MACE-MPA-0 (machine-learned potential) run on LiInC12 in P6/mmm, hexagonal (remark: doubtful: it relaxed to a cell whose proportions differ from the given one's by over 8%) finished: E_f = -0.05 eV atom⁻¹
SCAN run on NbRh in Pmma, orthorhombic (remark: doubtful: it includes the strain energy of another functional's geometry) finished: E_f = -0.44 eV atom⁻¹
r2SCAN run on MgMn2O4 in I4_1/a, tetragonal (remark: not the ground state) finished: E_f = -2.38 eV atom⁻¹
PET-OMAD-S (machine-learned potential) run on ordered Sc0.75Al0.25N in Pm-3m, cubic finished: E_f = -1.80 eV atom⁻¹